Simulation summary

H2(a) → 2 H(a) over Rh(111) predosed with H to 13.9 atoms/nm² (slab cell with a surface area of 1.01 nm²) was studied in optB88-vdW//rev-vdW-DF2 (remark: not checked against measurements), where its ΔE_rxn (species adsorbed separately) equals -0.70 eV.